First-principles data

Mg₂Rh₄In₂B in I4/mmm
functional: r2SCAN
width of hyperbolic range: 0.00 eV
mean interband ε2 from 800 to 2500 nm: 18

Ag₄TeS₄ in I4/m
functional: r2SCAN
wavelength (dip in reflectance): 570 nm
reflectance (dip in reflectance): 24 %

MoCoNi in Imm2
functional: r2SCAN
net moment: 0.00 μB/atom

BaCuAmO₂(BO₃) in P4bm
functional: HSE06
computed band gap: 2.41 eV